Q: What does rev-vdW-DF2 give for substitutional Rh at a site 2.2 Å below the Ti(0001) surface (remark: magnetic, but relaxed without spin)?
A: The perpendicular height of rhodium measured from the outermost atoms of the clean surface is -2.41 Å, the shift of Rh from its lattice site is 0.24 Å, the r(Rh–nearest Ti) is 2.55 Å, the Bader net atomic charge Q(Rh) is -2.12 e and the maximum displacement of the host atoms is 0.46 Å.

Q: What does rev-vdW-DF2 give for substitutional Rh at a top-layer Al site of the Al-terminated RuAl(100) surface?
A: The perpendicular height of rhodium measured from the outermost atoms of the clean surface is 0.29 Å, the shift of Rh from its lattice site is 0.29 Å, the r(Rh–nearest Ru) is 2.65 Å, the r(Rh–nearest Al) is 2.87 Å, the Bader net atomic charge Q(Rh) is -0.54 e and the maximum displacement of the host atoms is 0.15 Å.

Task: estimate the rev-vdW-DF2 result for a single Rh-for-Al substitution 4.1 Å under the mixed Al–Co termination of CoAl(110).
Answer: perpendicular height of rhodium measured from the outermost atoms of the clean surface -4.09 Å, shift of Rh from its lattice site 0.04 Å, r(Rh–nearest Co) 2.48 Å, r(Rh–nearest Al) 2.78 Å, Bader net atomic charge Q(Rh) -0.79 e and maximum displacement of the host atoms 0.08 Å

Task: estimate the rev-vdW-DF2 result for Rh substituting for one Al atom at a depth of 4.0 Å in Al-terminated Al3Ta(110).
Answer: perpendicular height of rhodium measured from the outermost atoms of the clean surface -3.87 Å, shift of Rh from its lattice site 0.71 Å, r(Rh–nearest Al) 2.44 Å, r(Rh–nearest Ta) 2.80 Å, Bader net atomic charge Q(Rh) -2.42 e and maximum displacement of the host atoms 0.14 Å